DFT results

* Sn2 Sr1 Zn1 (P21/m, monoclinic), (010) face, 9.0 Å film: HSE06 hybrid DFT (remark: doubtful) electronic density of states near the Fermi level (within about 0.2 eV) 0.265 states/eV per atom
* Ag1 Sn5 (Cmmm, orthorhombic), (010) face, 22.0 Å film: GGA-PBEsol (remark: doubtful) electronic density of states near the Fermi level (within about 0.2 eV) 0.516 states/eV per atom